With HSE06+D3(BJ), we obtain for Hf1 S4 Zr1 (P2/m, monoclinic) a theoretical smallest direct gap of 1.884 eV.